Simulation summary

DD-PBE0 on HSE06 geometries gives a pair made of a F substitutional on O and an Y substitutional on Hf in baddeleyite-type hafnium dioxide (charge -1, spin 1/2, on the O site with 3 Hf at a mean 2.08 Å, about C1 symmetry, nucleus: Hf with 7 O at 2.07 to 2.25 Å, 3.19 Å from the atom with the most spin) (remark: hardly checked against measurements for such a metal; the orbital term is left out, and may be large; the isotropic part lacks core polarization) a ¹⁷⁷Hf Fermi contact hyperfine interaction of -17.6 MHz and a dipolar ¹⁷⁷Hf hyperfine coupling constant T (A∥ = a_iso + 2T) of 6.15 MHz.